First-principles data

Compound & Space group & Case & Method & Remark & Result \\
\hline
wurtzite indium monoantimonide & - & under biaxial strain of +2% in the (0001) plane & PBEsol & - & energy relative to the unstrained cell 6.618 meV/atom; mean in-plane stress, positive in tension 1.582 GPa \\
HfGe$_2$SiO$_8$ & No. 143 & under biaxial strain of -1.2% in the (0001) plane & PBE & - & energy relative to the unstrained cell 1.099 meV/atom; mean in-plane stress, positive in tension -0.506 GPa \\
Ta$_3$Nb$_3$V$_2$N$_8$ & No. 156 & ε$_{biax}$ = -2.4% in the (0001) plane, all other strains zero & MACE-MPA-0 (machine-learned potential) & - & energy relative to the unstrained cell 30.82 meV/atom; mean in-plane stress, positive in tension -20.98 GPa \\
zinc-blende indium monoarsenide & No. 216 & under biaxial strain of -1.2% in the (111) plane & PBEsol+D3(BJ) & - & energy relative to the unstrained cell 2.949 meV/atom; mean in-plane stress, positive in tension -1.458 GPa \\
GeSiC$_2$ & No. 115 & under biaxial strain of -2.25% in the (001) plane & SevenNet-0+D3(BJ) (machine-learned potential) & - & energy relative to the unstrained cell 10.45 meV/atom; mean in-plane stress, positive in tension -6.876 GPa \\
WTiO$_4$ & No. 65 & uniaxial [001] strain of +3%, laterally clamped & PET-MAD-S 1.6 (machine-learned potential) & - & energy relative to the unstrained cell 10.61 meV/atom; uniaxial stress, positive in tension 9.998 GPa \\
BaSrSnTiO6 & Pmmm & +1.5% uniaxial strain along [001], other dimensions held & PBEsol & - & energy relative to the unstrained cell 2.514 meV/atom; uniaxial stress, positive in tension 4.447 GPa \\
Mo$_6$RuNi & No. 200 & under uniaxial strain of -3% in the [001] direction & PET-OMat-S (machine-learned potential) & - & energy relative to the unstrained cell 15.04 meV/atom; uniaxial stress, positive in tension -11.91 GPa \\
fresnoite (Ba$_2$TiSi$_2$O$_8$) & - & under biaxial strain of +1.5% in the (001) plane & MACE-MPA-0 (machine-learned potential) & - & energy relative to the unstrained cell 4.575 meV/atom; mean in-plane stress, positive in tension 3.172 GPa \\
GeTiO$_4$ & No. 149 & under biaxial strain of -1% in the (0001) plane & PBEsol & - & energy relative to the unstrained cell 0.605 meV/atom; mean in-plane stress, positive in tension -0.208 GPa \\
NaBeSb & No. 194 & under biaxial strain of -2.4% in the (0001) plane & SevenNet-0+D3(BJ) (machine-learned potential) & - & energy relative to the unstrained cell 11.43 meV/atom; mean in-plane stress, positive in tension -3.571 GPa \\
TaNbN$_2$ & No. 156 & under uniaxial strain of +1% in the [11$\bar{2}$0] direction & PET-MAD-S 1.6 (machine-learned potential) & - & energy relative to the unstrained cell 1.397 meV/atom; uniaxial stress, positive in tension 4.127 GPa \\
PbCdSe$_2$ & No. 166 & under biaxial strain of -1.5% in the (0001) plane & PBEsol & - & energy relative to the unstrained cell 3.319 meV/atom; mean in-plane stress, positive in tension -1.349 GPa \\
LiMn$_2$O$_3$ & No. 15 & under biaxial strain of +3% in the (100) plane & PBEsol & not the ground state; doubtful & energy relative to the unstrained cell 14.34 meV/atom \\
BaSrZr$_2$O$_6$ & No. 38 & under biaxial strain of +1.2% in the (001) plane & SevenNet-0 (machine-learned potential) & - & energy relative to the unstrained cell 3.770 meV/atom; mean in-plane stress, positive in tension 3.272 GPa \\
SrMgF4 & Cmc21 & +2% biaxial strain in the (001) plane, other dimensions held & CHGNet 0.3.0 (machine-learned potential) & - & energy relative to the unstrained cell 4.009 meV/atom; mean in-plane stress, positive in tension 2.300 GPa \\
Pt$_2$Pd$_2$GeSi$_3$ & No. 6 & under biaxial strain of -1% in the (001) plane & PET-OMAD-S (machine-learned potential) & - & energy relative to the unstrained cell 2.007 meV/atom; mean in-plane stress, positive in tension -2.114 GPa \\
La3YO6 & R-3 & -3% biaxial strain in the (0001) plane & PBE & - & energy relative to the unstrained cell 15.85 meV/atom; mean in-plane stress, positive in tension -4.698 GPa \\
Hg$_3$Zn$_3$SeTe$_5$ & No. 156 & under biaxial strain of +1.5% in the (0001) plane & r²SCAN & - & energy relative to the unstrained cell 3.424 meV/atom; mean in-plane stress, positive in tension 1.197 GPa \\
Sn$_3$GeSi$_2$N$_8$ & No. 6 & under biaxial strain of +0.8% in the (010) plane & SevenNet-0 (machine-learned potential) & - & energy relative to the unstrained cell 1.605 meV/atom; mean in-plane stress, positive in tension 2.281 GPa \\
Nb$_2$CN & No. 129 & uniaxial [001] strain of -2.4%, laterally clamped & r²SCAN & doubtful & energy relative to the unstrained cell 14.58 meV/atom \\
K$_2$PbSnO$_3$ & No. 5 & under biaxial strain of +2% in the (001) plane & PBE+D3(BJ) & doubtful: it includes the strain energy of another functional's geometry & energy relative to the unstrained cell 1.982 meV/atom \\
Na$_3$Cl$_2$Br & No. 187 & ε$_{biax}$ = +3% in the (0001) plane, all other strains zero & PW91 & - & energy relative to the unstrained cell 7.237 meV/atom; mean in-plane stress, positive in tension 1.514 GPa \\
Fe$_2$PtPdNi$_4$ & No. 47 & under biaxial strain of +2% in the (001) plane & PET-OMat-S (machine-learned potential) & - & energy relative to the unstrained cell 6.684 meV/atom; mean in-plane stress, positive in tension 4.165 GPa \\